{"compound": "a-InGaZnO4 at a low density of 5.24 g/cm³", "system": "O atom (bonded to 2 Ga and 1 Zn; 2.84 Å from the defect) at an O vacancy holding one H (charge -1; as H on metal; the missing O was bonded to 2 In and 1 Ga; nearest metals Ga at 1.8 Å, In at 2.2 Å, In at 2.5 Å, Ga at 3.2 Å and In at 3.5 Å)", "method": "r2SCAN", "remark": "not checked against measurements; a learned potential made the glass; metals trap two of the electrons, and in HSE06 such forms are almost never as stable as charge +1; includes a lasting rearrangement of the glass; without the cell's charged background, about 0.2 eV higher per unit of positive charge; with the core hole its sign may differ", "initial-state O 1s binding energy relative to the average for oxygen in the defect-free film [eV]": 0.08, "initial-state O 1s core-level binding energy shift relative to the same atom in the defect-free structure [eV]": 0.15}
{"compound": "amorphous Al2O3 on an amorphous InGaZnO4 substrate", "system": "model's only O atom bonded to two Al in the amorphous Al2O3 in a stack", "method": "PBEsol on HSE06 geometries", "remark": "atoms' shifts narrowly missed their lab check; one small model of the interface; the band offset between the layers probably has the wrong sign", "O 1s binding energy shift in the initial-state approximation, relative to the average binding energy in the interior of the amorphous InGaZnO4 [eV]": -1.64}